With DFT (r2SCAN), we obtain for Ga3O3N [R-3m] an E<sub>form</sub> of -1.63 eV per atom.
Calculations on cubic Cs<sub>2</sub>KMoBr<sub>6</sub> [Fm-3m] with r2SCAN+U+rVV10 yield a calculated Kane parameter E<sub>p</sub> for the transition across the lowest direct bandgap of 0.00 eV and a calculated absorption onset offset E<sub>onset</sub> − E<sub>g</sub> of 0.78 eV.